Simulation summary

[rev-vdW-DF2] W(CH₂) on W(110): shortest tungsten-tungsten bond from adsorbate to surface = 2.46 angstrom, d_min(C–W), adsorbate C to surface W = 2.23 angstrom, d_min(H–W), adsorbate H to surface W = 2.04 angstrom, W–C bond length in the adsorbate = 2.31 angstrom, largest C-H bond length inside the adsorbate = 1.17 angstrom
[r2SCAN+rVV10] hydroxylated (1̄11)-oriented monoclinic HfO₂ surface with 2.3 × 10¹⁴ terminal and 2.3 × 10¹⁴ bridging OH per cm², band of the O-H stretch of hydrogen-bonded OH bonded to two Hf (one mode per cell) at the reacting site before the step OH* + aniline → NHPh* + H2O, 1.3 nm² cell (remark: not checked against measurements): infrared intensity per cell for polarization perpendicular to the surface = 38 km/mol